Simulation summary

Formula	Symmetry	System	Functional	Remark	Result
Y-doped polar orthorhombic ZrO2 (Pca2₁) with Y on 6.25% of cation sites and charge-compensating vacancies on 1.56% of O sites	-	biaxially strained (-2%) (111) film, single Zr30Y2O63 SQS, coherent polarization reversal, O-crossing path through Pbcm (cation planes traversed)	PBEsol	the same calculation in r2SCAN+rVV10 missed its lab check; real films switch at far lower fields	intrinsic coercive field from max. dE/dP along the path, forward switching 14.1 MV/cm; backward intrinsic coercive field (maximum-slope estimate from the switching path) 13.3 MV/cm
Si(111):F with one F per top Si	-	etch step (*Si)SiF3 → *SiF + SiF2(g) (SiF2 leaving; once the site has reacted with 2 F2), 1.15 nm² supercell	HSE06-D3(BJ)//r²SCAN+rVV10	r2SCAN+rVV10 missed its lab check on barriers; an adsorbed atom starts beneath the surface; the saddle may be that of another motion	barrier height 2.02 eV; E_TS − E_products(ads) 0.49 eV; effective barrier including desorption, defined as the largest rise from any state to a later state 2.02 eV
Gd/Ta co-substituted Pca2₁ ZrO2 (Gd on 6.25% of cation sites, Ta on 6.25% of cation sites)	-	unstressed, one Zr28Gd2Ta2O64 SQS, uniform polarization inversion, polar → tetragonal → reversed polar	r²SCAN+rVV10	not checked against measurements; probably an upper bound	transition-state energy for polarization switching, relative to the initial polar state 35.7 meV per formula unit
bixbyite indium oxide	Ia-3	N–H complex (N_O–H_i), charge +1, spin 1/2, about C1 symmetry, nucleus: N with 4 In at 2.15 to 2.55 Å, part of the defect and with the most spin	HSE06	this charge is never the stable one	isotropic ¹⁴N hfcc 25.7 MHz; axial part b of the ¹⁴N hyperfine interaction (A∥ = a_iso + 2b) 37.3 MHz; ¹⁴N nuclear quadrupole coupling constant 4.95 MHz; EFG asymmetry parameter η 0.09; net spin within the atom's Voronoi cell 0.848 electrons; atomic s spin population ρ_s (PAW sphere) 0.020 electrons
gas-phase ion-pair formation e⁻ + SiH3(nPr) → SiH3⁻ + nPr⁺ (rearranged) + e⁻	-	-	PBE0-D3(BJ)//ωB97X-D3(BJ)	not checked against measurements	thermochemical threshold at 0 K 9.33 eV
Ga3Re	P4_2/mnm	at the r2SCAN equilibrium geometry	r²SCAN with spin–orbit coupling + Boltzmann transport with a constant mean free path	the same calculation in r2SCAN missed its lab check	weak-field ordinary Hall coefficient at 295 K with the magnetic field along the a axis 8.36 ×10⁻¹⁰ m³/C; ordinary weak-field Hall coefficient at 295 K with the field along the c axis (negative for electron-like carriers) -31.7 ×10⁻¹⁰ m³/C; direction-averaged ordinary low-field Hall coefficient R_H at 295 K (negative for electrons) -4.98 ×10⁻¹⁰ m³/C
an extra Cu atom in porous organosilicate glass (SiCOH) with two methyl groups to three Si	-	charge +1, Fermi level at mid-gap, mean over cells' lowest sites	r²SCAN+rVV10 on r²SCAN geometries	not checked against measurements; the glass is a bond-switching model	incorporation energy with respect to bulk Cu 2.28 eV; solution energy relative to a free Cu atom -1.85 eV
amorphous In-Ga oxide (In:Ga = 2:1)	-	O atom (bonded to 1 In and 2 Ga; to 2 In and 2 Ga without the defect; 3.50 Å from the defect) at interstitial H (charge +1; as a hydroxyl; nearest metals Ga at 2.4 Å, In at 2.4 Å, Ga at 2.6 Å, Ga at 2.6 Å and In at 2.8 Å)	r2SCAN	such values missed their lab check; a learned potential made the glass; includes a lasting rearrangement of the glass	¹⁷O QCC (C_Q) -3.18 MHz; EFG asymmetry parameter η 0.85
4H-silicon carbide	-	Sb substituting for C (Sb_C), 4H, 1×10²⁰ cm⁻³ neutral defects on hexagonal carbon sites, each with 1 unpaired electron, isotropic average	HSE06 (partly with r²SCAN force constants) + T-matrix and Boltzmann transport	the same calculation in r2SCAN missed its lab check; leaves out scattering by the defect's spin or reorientation; from a small supercell, whose images affect the defect strongly	κ_L (300 K, defect mass perturbation only) 163 W m⁻¹ K⁻¹; lattice thermal conductivity at 300 K with defect scattering from force-constant changes only 281 W m⁻¹ K⁻¹
product complex of the gas-phase ligand exchange Co(CH2CHCH2)(CO)3 + SiH3N(CH3)2 → Co(N(CH3)2)(CO)3 + SiH3CH2CHCH2	-	2S+1 = 1	ωB97M-V//ωB97X-D3(BJ)	not checked against measurements	relative enthalpy ΔH at 298 K (isolated reactants taken as zero) 95.4 kJ/mol
β-silicon nitride	-	Se substituting for N (Se_N), on N bonded to 3 Si at 1.74 Å on average, magnetization 1 μB per cell at charge -2 and 0 μB per cell at charge -3	HSE06	it has rearranged away from the named sites; one charge is never the lowest (negative U); such energies were too low in their lab check	vertical emission energy for radiative capture of an electron by the defect in charge state -2 0.30 eV; vertical photoionization energy for electron emission from charge state -3 2.71 eV; E_em^vert (h⁺ capture, initial q = -3) 3.06 eV; vertical optical ionization energy, hole to the valence band, initial charge state -2 5.47 eV
Ba-substituted perovskite SrTiO3 (3 Ba on Sr sites per 8 formula units)	-	stress-free SQS, one configuration, sp. gr. Cm, pseudocubic c ≥ b ≥ a	PBEsol	not checked against measurements; omits the quantum motion that keeps real SrTiO3 non-polar; includes local shifts around the defects	average polar shift of Ti in the a direction 0.066 Å; mean polar off-centring of titanium along the b axis 0.072 Å; c component of the average Ti polar displacement 0.072 Å
Ta solute at the Σ19(116)[1-10] symmetric tilt GB in bcc Mo	-	occupying Mo lattice sites, 1.63 solutes per nm²	r2SCAN	-	nearest-neighbor Ta-Mo distance (shortest) 2.64 Å; Bader charge of the Ta solute 0.76 e; expansion normal to the boundary relative to the clean boundary -0.01 Å
the gas-phase reaction AlCl2(OSiMe3) → AlCl2 + OSiMe3	-	-	r²SCAN-D4//PBE0-D3(BJ)	not checked against measurements	bond dissociation enthalpy at 298 K 525.3 kJ/mol
adsorbed pyridine on the bare Cu(100) surface	-	molecular adsorption, coverage 0.99 nm⁻²	r²SCAN+rVV10	-	shortest interfacial C-Cu bond, adsorbate C to substrate Cu 2.16 Å; shortest interfacial N-Cu bond, adsorbate N to substrate Cu 2.02 Å; largest C-C bond length change upon adsorption 0.040 Å; largest change in carbon-nitrogen bond length on adsorption 0.034 Å
gaseous GaMe(vinyl)⁻	-	singlet, anion of: methyl(vinyl)gallium	ωB97X-D3(BJ)	-	distance from the gallium centre to a ligand carbon atom 2.091 Å; ∠C–Ga–C 95 degrees